α-cristobalite SiO2(101) surface with 4.9 single silanol groups per nm², band of the bend of OH bonded to Si (the highest in wavenumber of 3 such; one mode per cell) at the reacting site before the step Hf-O-H* + ZrCl4 → Hf-O-ZrCl3* + HCl (earlier: HfCl4 binds at O-H and loses Cl as HCl, then H2O replaces the grafted group's Cl with OH, releasing HCl (three times)), lateral cell size 1.6 nm² by PBEsol (remark: such values missed their lab check in r2SCAN+rVV10) => harmonic frequency ω 1108 cm-1
monoclinic HfO2 [P21/c], Si on Hf's site next to Ti on Hf's site, charge 0, C1 symmetry, local vibrational mode: the highest of 2, mainly a stretch of O-Si by HSE06 at r2SCAN's lattice (remark: its lab check passed, but had no case like this) => harmonic frequency ω 930 cm-1
2×1-reconstructed (100) face of silicon with one hydrogen atom chemisorbed on every dimer atom, loss peak (mostly the Si-H stretch of SiH bonded to three Si) in the infrared difference spectrum (after less before, reacting groups only, field normal to the surface, 20 cm-1 line width) of the step Si-H* + Si(nPr)Cl3 → Si-Si(nPr)Cl2* + HCl, lateral cell size 1.2 nm² by r2SCAN+rVV10 (remark: the product may have lower forms) => harmonic frequency ω 2158 cm-1
OH/H-terminated Ge(100)-(2×1) (one of each per dimer, all OH on the same side of the dimer row), band of the Ge-H stretch of GeH bonded to three Ge (3 modes per cell) at the reacting site before the step O-H* + HfCl4 → O-HfCl3* + HCl, lateral cell size 1.3 nm² by r2SCAN+rVV10 => intensity-weighted band center in the harmonic approximation 2072 cm-1, anharmonic vibrational frequency in the Morse approximation 1991 cm-1, harmonic band position after H → D exchange 1475 cm-1
β-Si3N4 [P63/m], Mg on Si's site next to interstitial H, charge 0, Cs symmetry, local vibrational mode: the highest of 3 found about its light atoms, mainly a stretch of N-H by PBEsol at r2SCAN's lattice => harmonic frequency ω 3204 cm-1
alpha-Al2O3, (N_{O}–V_{Al}) defect complex, charge +4, C1 symmetry, local vibrational mode: the highest of 3, mainly a stretch of O-N by PBEsol at r2SCAN's lattice (remark: its lab check passed, but had no case like this) => harmonic frequency ω 1555 cm-1
4H-CSi, (C_{i}–N_{i}) defect complex, 4H polytype, charge +1, Cs symmetry, local vibrational mode: the highest of 5 by PBEsol at r2SCAN's lattice => harmonic frequency ω 1602 cm-1
2H-MoS2, (H_{i}–H_{i}) defect complex, 2H polytype, at the measured lattice, charge 0, Ci symmetry, local vibrational mode: the highest of 4, mainly a stretch of H-H by RPBE => harmonic frequency ω 4032 cm-1